1. Al(CH2CHCH2)(C2H5)2 on Al-terminated Ni2Al3(10-11): rev-vdW-DF2 shortest adsorbate-surface Al-Al bond length 2.67 angstrom, shortest C-Al distance (adsorbate C, surface Al) 2.04 angstrom, maximum Al-C bond length within the adsorbate 2.32 angstrom, length of the longest C-C bond within the adsorbed species 1.55 angstrom